DFT results

Within HSE06-D3(BJ) on r2SCAN+rVV10 geometries, a parallel bilayer of GaSe-type AlS on HfS2 sliding from AbC AbbA to AbC BccB stacking (sites lettered from the bottom, anions in capitals, strained to a common lattice) (remark: not checked against measurements) is found to have a change in electrostatic potential difference across the slab (vacuum above minus vacuum below) of -34.2 mV and a 2D switchable OOP polarization (half the absolute change in dipole moment per area) of 0.152 pC/m.
A free-standing wire, 0.83 nm across and running along [100], of AuAl2 [Fm-3m, #225] (18 atoms per repeat, as Al12Au6, 300 K, current along the wire, by projection on atomic spheres) was studied in DFT-r2SCAN, where its relative contribution of under-coordinated atoms to the ballistic conductance equals 81.0 %.
Within harmonic transition-state theory on optB88-vdW//rev-vdW-DF2, the reaction cod* → cyclo[CH2CH2CHCHCH2CHCHCH]* + H* on Al/Cu-terminated η2-CuAl(001) (axes b < c < a) (cod: 1,5-cyclooctadiene) (remark: the same calculation in rev-vdW-DF2 missed its lab check on barriers) is found to have a log10 of the forward rate coefficient in s⁻¹ at 200 °C of 3.8, a log10 of the forward rate coefficient in s⁻¹ at 300 °C of 5.3, a log10 of the forward rate coefficient in s⁻¹ at 400 °C of 6.3, a log₁₀(k_−1/s⁻¹), reverse step, per site with θ = 1 for each reacting adsorbate, T = 300 °C of 6.1 and a log10 of the reaction probability per gas-surface collision at 300 °C of -0.1.
An ordered monolayer of the thiol C18H38S (R-SH → RS* + ½ H2, R = octadecyl) on bare WC(0001), ending in W was studied in BEEF-vdW on rev-vdW-DF2 geometries (remark: not checked against measurements; a small difference, which magnifies errors), where its incremental reaction energy per added molecule (3.90 → 4.55 nm⁻², negative if exothermic) equals -2.5 eV and its incremental reaction energy per added molecule (4.55 → 5.47 nm⁻², negative if exothermic) equals -0.3 eV.